Formula; Space group; System; Theory; Remark; Result
gas-phase reaction HfI4 + Si(NH2)3 → HfI3 + SiI(NH2)3; -; "second reactant: a molecular model of a K centre, which is a threefold Si with an unpaired electron; surface modeled: silicon nitride"; ωB97M-V//ωB97X-D3(BJ); "not checked against measurements; the saddle lies below the separated products; another of the model's groups binds in the highest saddle, which may lie too low; strong spin-orbit coupling is left out"; activation enthalpy ΔH‡ at 298 K for the doublet pathway from isolated reactants -98.1 kJ mol⁻¹
Al₀.₆₇Sc₀.₃₃N in the sodium chloride structure with Zn occupying 12.5% of the cation positions and 4.17% of the N positions left vacant to balance the charge; -; σ = 0, single SQS configuration, Al₂₆Sc₁₆Zn₆N₄₆; r2SCAN; the same calculation in r2SCAN+rVV10 missed its lab check; energy relative to the wurtzite phase 116.8 meV per formula unit
bare (010) surface of NiSi (space group Pnma, b < a and b < c); -; "surface Ni atom (bonded to 5 Si, and to I of the adsorbate; level with the adsorbate-free surface's top heavy atom) beside reacted SiH2I2 (split into SiH2 (on Ni and Si), I (on Ni) and I (on Si)), surface coverage 0.89 nm⁻²"; r2SCAN+rVV10; "the thin slab distorts; the surface is metastable, as it has a lower form; other products may be lower"; "shortest Ni-Si bond distance 2.31 Å; longest Ni–Si bond length 2.71 Å; interatomic distance of the Ni-I bond (substrate to adsorbate) 2.72 Å"
amorphous In-Ga-Zn oxide (In:Ga:Zn = 1:2:1); -; "O atom (bonded to 2 Ga and 1 Zn; 3.12 Å from the defect) at an O vacancy (charge +2; the missing O was bonded to 3 Ga; nearest metals Ga at 2.0 Å, Ga at 2.1 Å, Ga at 2.2 Å, Zn at 2.7 Å and Zn at 3.1 Å)"; LAK on r2SCAN geometries; "such values missed their lab check; a learned potential made the glass"; ¹⁷O quadrupole coupling constant (C_Q) 4.98 MHz
Al-terminated θ-CuAl2(110) / about 10 Å of melt-quenched TiN / Al-terminated θ-CuAl2(110) junction; -; minimum-energy sample out of 3 small ones, bottom layer first, close-packed directions ∥; LAK + Landauer transport; "the same calculation in r2SCAN missed its lab check on sharp joins of pure metals; a learned potential made the glass"; "RA product 5.26 fΩ m²; average reflection probability R 82.1 %; Landauer conductance per unit area 0.1563 ×10¹⁵ S/m²"
magnesium- and zirconium-codoped wurtzite AlN, with 8.33% and 8.33% of cation sites occupied, respectively; -; (0001) film, biaxial strain ε = 0%, one quasi-random cation arrangement in an Al₄₀Mg₄Zr₄N₄₈ cell; LDA; the same calculation in r2SCAN+rVV10 missed its lab check; "ε_∞,⊥ 4.90; ε_∞,∥ 5.18"
CH₃C(O)NCH adsorbed on the Ru (10-15) facet; -; -; rev-vdW-DF2; -; C–O bond length in the adsorbate 1.29 Å
β-Ga2O3; C2/m; F on O's site next to Mg on Ga's site, in its lowest form at each charge; HSEsol; not checked against measurements; "transition level ε(+/0) measured from the VBM 0.41 eV; pressure coefficient of the (+1/0) charge transition level with respect to the valence band edge -7 meV/GPa; pressure derivative of the (+1/0) level depth below the conduction-band minimum 51 meV/GPa"
gas-phase ion-pair formation e⁻ + MoO2Cl(OiPr) → MoO2Cl⁻ + OiPr⁺ (rearranged) + e⁻; -; -; PBE0-D3(BJ)//ωB97X-D3(BJ); "not checked against measurements; a ground state's spin is unsure"; reaction threshold energy from thermochemistry at 0 K 7.39 eV
N_O in amorphous In-Zn oxide (In:Zn = 1:1); -; site-averaged; r2SCAN; "a learned potential made the glass; not checked against measurements, and a related check on crystals missed; a single hole may be bound too weakly"; "transition level ε(+/0) measured down from the CBM 0.47 eV; transition level ε(0/-) measured down from the CBM 0.19 eV; transition level ε(+/0) measured from the VBM 0.42 eV; transition level ε(0/-) measured from the VBM 0.71 eV"
beta-Si₃N₄; -; arsenic substituting for nitrogen (AsN), charge +1, spin 1/2, on the N site with 3 Si at a mean 1.73 Å, about C3h symmetry, nucleus: Si with 4 N at 1.73 to 1.77 Å, 3.38 Å from the atom with the most spin, mean of 6 alike; DD-PBE0 on HSE06 geometries; this charge is never the stable one; spin-up minus spin-down electron count in the atom's Voronoi cell 0.001 electrons
solid Co(C8H5F3NO)3 (C8H5F3NO has SMILES [O-]C(=Cc1ccccn1)C(F)(F)F); -; molecular solid, P21/c, 4 f.u. per primitive cell; rev-vdW-DF2; "this method missed its lab check on differences between like compounds; this functional's sublimation energies depend on the pseudopotentials"; "electronic sublimation energy (no vibrational corrections) 162.0 kJ mol⁻¹; sublimation enthalpy at 298 K, estimated as the static lattice energy magnitude minus 2RT 157.0 kJ mol⁻¹; E_coh (relative to isolated molecules at the in-crystal geometry) 175.3 kJ mol⁻¹; molecular relaxation energy (gas-phase minimum minus isolated molecule at its crystal geometry) -13.4 kJ mol⁻¹"